Simulation summary

compound & space group & system & method & remark & result \\
\hline
C15 MgZn2 & Fd-3m & neutral Zn vacancy, 24-atom cell & LDA & - & D(E) averaged from about 0.4 eV below to about 0.4 eV above E$_{F}$ 0.248 states/eV per atom \\
orthorhombic Pd$_{3}$PtSi$_{4}$ & Cmc2$_{1}$, orthorhombic & - & GGA-PBEsol & - & D(E) averaged from about 0.4 eV below to about 0.4 eV above E$_{F}$ 0.263 states/eV per atom \\
monoclinic TiZrHf$_{6}$C$_{2}$N$_{6}$ & Pm, monoclinic & - & r²SCAN & - & D(E) averaged from about 0.4 eV below to about 0.4 eV above E$_{F}$ 0.297 states/eV per atom \\
orthorhombic ordered Sn$_{0.5}$Ge$_{0.5}$ & Pmma, orthorhombic & neutral antisite Sn on the Ge sublattice, 32-atom cell & RPBE+D3 & - & D(E) averaged from about 0.4 eV below to about 0.4 eV above E$_{F}$ 0.097 states/eV per atom \\
η2-CuAl & - & Co-for-Cu substitution (site 3 of 3), 1 in 15 & GGA-PBE & - & D(E) averaged from about 0.4 eV below to about 0.4 eV above E$_{F}$ 0.226 states/eV per atom \\
ZrCl3 & P63/mcm & - & vdW-DF-cx & - & D(E) averaged from about 0.4 eV below to about 0.4 eV above E$_{F}$ 0.312 states/eV per atom \\
Sn2Ge3Si7 & P3m1 & P substituting for Si (site 6 of 7), 4.76% P & GGA-PBEsol & - & D(E) averaged from about 0.4 eV below to about 0.4 eV above E$_{F}$ 0.169 states/eV per atom \\
CdCuAl4O8 & F-43m & - & WC & doubtful & D(E) averaged from about 0.4 eV below to about 0.4 eV above E$_{F}$ 0.244 states/eV per atom; spin polarization P close to the Fermi level -77.02 % \\
trigonal cobalt(II) selenide & P$\bar{3}$m1, trigonal & - & LDA & - & D(E) averaged from about 0.4 eV below to about 0.4 eV above E$_{F}$ 0.946 states/eV per atom \\
hexagonal ordered Hf$_{0.5}$Zr$_{0.5}$N & P$\bar{6}$m2, hexagonal & neutral antisite Hf on the Zr sublattice, 36-atom cell & LDA & - & D(E) averaged from about 0.4 eV below to about 0.4 eV above E$_{F}$ 0.246 states/eV per atom \\
PtCoFe6 & R-3m & - & r²SCAN & - & D(E) averaged from about 0.4 eV below to about 0.4 eV above E$_{F}$ 0.412 states/eV per atom; spin polarization P close to the Fermi level -35.99 %; maximum local spin moment 3.006 Bohr magnetons \\
Si4CGe3 & R3m & In substituting for Si (next to 4 Ge), 25% In & WC & - & D(E) averaged from about 0.4 eV below to about 0.4 eV above E$_{F}$ 0.190 states/eV per atom \\